{"compound": "Mn3AsBr3", "space_group": "Pm-3m, no. 221", "method": "r²SCAN+U", "magnetization M [μB/atom]": 0.00}